First-principles data

* fully passivated Si(100)-2×1 with one OH on each dimer atom along one side of the row and one H on each along the other, band of the O-H stretch of OH bonded to Si (one mode per cell) at the reacting site after the step O-H* + HfCl4 → O-HfCl3* + HCl, cell area 1.2 nm²: rev-vdW-DF2 (remark: the product may have lower forms) harmonic wavenumber 3655 cm-1
* wurtzite AlN in P63mc, Pb on Al's site, charge -1, no free-carrier scattering, 1e20 defects/cm³, 300 K, relaxation-time approximation: r2SCAN + T-matrix and Boltzmann transport (remark: this method missed its lab check on dopants that give free carriers; the defect's scattering is probably a little low) phonon frequency (below which 50% of the heat is carried) 7.0 THz, phonon mean free path (below which 50% of the heat is carried) 42 nm
* Si-terminated NiSi2(111) with an adlayer of O atoms, surface cell area 1.15 nm²: rev-vdW-DF2 (remark: the surface itself rearranges; at best metastable in rev-vdW-DF2; lies above a mixture of thinner and denser layers in rev-vdW-DF2; may be far too high, as forms that rebuild the surface were set aside) work function (12.2 per nm²) 6.51 eV, mean Bader charge per adsorbate (12.2 per nm²) -1.44 e
* vanadium trialuminide in #139, vacancy on the vanadium sublattice (v_V), Al3Ti-type structure: PBEsol + dilute-defect thermodynamics (remark: the same calculation in r2SCAN missed its lab check on diffusion in compounds) effective (Arrhenius) formation energy at 300 °C (stoichiometric crystal) 1.26 eV, effective (Arrhenius) formation energy at 300 °C (0.2 at.% excess Al) 0.00 eV, effective (Arrhenius) formation energy at 300 °C (0.2 at.% excess V) 2.21 eV
* amorphous InGaZnO4 (a-InGaZnO4), Zn atom (neighbours O at 1.90, 1.93, 1.98 and 2.03 Å; nearest metal Ga at 2.99 Å; 2.45 Å from the defect) at interstitial H (charge +1; as a hydroxyl; nearest metals Ga at 2.3 Å, Zn at 2.5 Å, Zn at 2.5 Å, In at 2.6 Å and Zn at 2.7 Å): HSE06 on r2SCAN geometries (remark: such values missed their lab check; a learned potential made the glass) quadrupole coupling C_Q of ⁶⁷Zn 20.9 MHz, field-gradient asymmetry η 0.35
* CaRh2Ge2 in #139, structure optimized with r2SCAN: r2SCAN with spin–orbit coupling + Boltzmann transport with a constant relaxation time (remark: the same calculation in r2SCAN missed its lab check on Hall coefficients for a constant mean free path; the mean Hall coefficient's sign depends on the scattering that is assumed) ordinary weak-field Hall coefficient at 295 K (negative if electron-like) (field along a) 4.11 ×10⁻¹⁰ m³/C, ordinary weak-field Hall coefficient at 295 K (negative if electron-like) (field along c) -0.694 ×10⁻¹⁰ m³/C, ordinary weak-field Hall coefficient at 295 K (negative if electron-like) (averaged over directions) 2.51 ×10⁻¹⁰ m³/C
* molecule of O2 occupying an interstice in an amorphous oxide of In and Zn in the atomic ratio 1:5, void-adjacent site where it sits as triplet O2 in charge state 0, one O not bonded to any metal, the other bonded to Zn at 2.27 Å: DFT-r2SCAN (remark: a learned potential made the glass; not checked against measurements, and a related check on crystals missed; one site in one model) effective correlation energy U -0.05 eV
* hydroxylated monoclinic HfO2(-111) surface (2.3 terminal OH/nm², 2.3 bridging OH/nm²), C atom (in C9H17HfN2O3; bonded to H, 2 C and Hf; C-C 1.42 to 1.52 Å, C-Hf 2.43 Å; one of 2 alike) of the adsorbed product of the step O-Hf(C5H5)(NMe2)2* + O3 → O-Hf(NMe2)2(C5H5O3)* (earlier: HfCp(NMe2)3 binds at O-H and loses NMe2 as HNMe2), coverage = 0.76/nm2: r2SCAN ΔSCF on r2SCAN+rVV10 geometries (remark: not checked against measurements; the product may have lower forms) core-level C 1s binding-energy shift (relative to C bonded to H, 2 C and Hf in gaseous HfCp(NMe2)3) -1.13 eV, initial-state part of the C 1s shift (relative to C bonded to H, 2 C and Hf in gaseous HfCp(NMe2)3) -0.08 eV, final-state (screening) part of the C 1s shift (relative to C bonded to H, 2 C and Hf in gaseous HfCp(NMe2)3) -1.05 eV
* *HCOOH → *COOH + *H on Ir(111) predosed with fluorine to 11.6 atoms nm⁻², surface cell area 1.03 nm²: RPBE//rev-vdW-DF2 (remark: any barrier to entering the layer is left out) energy of the transition state relative to the gas-phase reactant 0.16 eV
* the gas-phase reaction Hf(NMe2)3(OtBu) → Hf(NMe2)3(OH) + Me2C=CH2: transition-state theory on PBE0-D3(BJ) (remark: not checked against measurements) log10 of the high-pressure rate constant in s⁻¹ (200 °C) -14.5, log10 of the high-pressure rate constant in s⁻¹ (300 °C) -9.5, log10 of the high-pressure rate constant in s⁻¹ (400 °C) -6.1
* Nd-doped orthorhombic Pbcn HfO2 with 6.25% of cation sites doped and charge-compensating O vacancies on 1.56% of O sites, stress-free, Hf30Nd2O63 SQS supercell, one configuration: DFT-r2SCAN (remark: not checked against measurements; 4f levels left out) computed band gap (counting any defect levels) 3.85 eV
* bare Ru(0001), reaction AlMe2(OiPr) → AlMe(OiPr)* + Me* (AlMe2(OiPr) = isopropoxodimethylaluminium) at a full inhibitor layer of (dimethylamino)trimethylsilane (bound by SiMe3(NMe2) → SiC5H14N* + ½ H2; 1.9 per nm²), 1.57 nm² cell, gas at 10 Pa: transition-state theory on rev-vdW-DF2//r2SCAN+rVV10 (remark: not checked against measurements; from a constrained structure, not a true saddle; the inhibitors move aside, over an unknown barrier; the top may be a constrained point on the way into the layer; with estimated vibrations) Arrhenius activation energy of the reaction from the adsorbed state (250 °C) 1.19 eV, log10 of the rate constant of the reaction from the adsorbed state in s⁻¹ (250 °C) 1.6, log10 of the reverse rate constant in s⁻¹ (250 °C) -0.7, log10 of the forward rate per site in s⁻¹, ignoring the reverse reaction (250 °C) -5.7